DFT results

We ran r2SCAN on Li2CeSbS4 [Imma] and found that its sizes of spin moments (with spin-orbit coupling, Ce) is 0.98 μB and its net spin moment (with spin-orbit coupling) is 0.99 μB per formula unit.
When InNpO4 [Cmmm] is calculated with r2SCAN, the sizes of spin moments (with spin-orbit coupling, Np) is 1.66 μB.